Computed values

| Formula | Space group | System | Theory | Se–In interatomic distance (4 closest In neighbours) [angstrom] | Harmonic selenium–indium stretch constant for the 4 closest indium atoms [eV/Å²] |
|---|---|---|---|---|---|
| zinc-blende indium phosphide | No. 216 | Se(P) center, q = +1 | DFT-PBEsol | 2.73 | 3.2 |